## one Sc atom on free-standing monolayer 1T-TiS2 with one S vacancy in the upper face
rev-vdW-DF2 on r2SCAN+rVV10 geometries results
remark: not checked against measurements; a trap on the path costs more to leave
barrier to pass through the sheet from where it lands (from above): 1.41 eV
barrier to pass through the sheet from where it lands (from below): 1.74 eV

## amorphous In-Ga-Zn-O (In:Ga:Zn = 10:1:1), In atom (bonded to 6 O; 3.16 Å from the defect) at interstitial H (charge -1; as a hydroxyl; nearest metals Ga at 2.4 Å, In at 2.6 Å, In at 2.7 Å, In at 2.7 Å and In at 3.2 Å)
LAK on r2SCAN geometries results
remark: such values missed their lab check, which had only other elements; a learned potential made the glass; metals trap two of the electrons, and in HSE06 such forms are almost never as stable as charge +1; includes a lasting rearrangement of the glass
quadrupole coupling C_Q of ¹¹⁵In: -135 MHz